## KVO$_{3}$ (No. 57)
r²SCAN+rVV10 results
bulk modulus: 37 GPa
expt.: bulk modulus = 84.7 GPa (single crystal, isothermal, linear P-V fit, single-crystal XRD)

## MgInAlS$_{4}$ (No. 74)
r²SCAN+rVV10 results
bulk modulus: 85 GPa

## ZrZn$_{3}$ (No. 221)
GGA-PBEsol results
bulk modulus: 109 GPa

## Sc2MoOs3 (P-3m1)
r²SCAN+rVV10 results
bulk modulus: 236 GPa

## TiVTc2 (P4/mmm)
r2SCAN meta-GGA results
bulk modulus: 241 GPa

## TiSn4S6 (Cc)
r²SCAN+rVV10 results
bulk modulus: 16 GPa

## Sc$_{4}$SiSe$_{3}$ (No. 139)
GGA-PBEsol results
bulk modulus: 88 GPa

## tetragonal scheelite BiVO$_{4}$
r2SCAN meta-GGA results
bulk modulus: 138 GPa
expt.: BiVO4 (C2/c): bulk modulus = 150 GPa